DFT results

r2SCAN+rVV10 predicts that Au2TeS (space group Cm) has an interband contribution to ε2 at 3 eV of 5.6 and an interband contribution to ε2 at 5 eV of 13.